reaction cyclo[C(CH2CH3)(SiCl)CHCHCHCH]* → (EtCp)* + SiCl* on Ni/Si-terminated NiSi(010) (axes b < a < c) by harmonic transition-state theory on RPBE//rev-vdW-DF2 → log10 of the forward rate coefficient in s⁻¹ at 200 °C 5.6, log10 of the forward rate coefficient in s⁻¹ at 300 °C 6.9, log10 of the forward rate coefficient in s⁻¹ at 400 °C 7.9, log10(k_rev/s⁻¹) at 300 °C, per site at unit coverages 1.2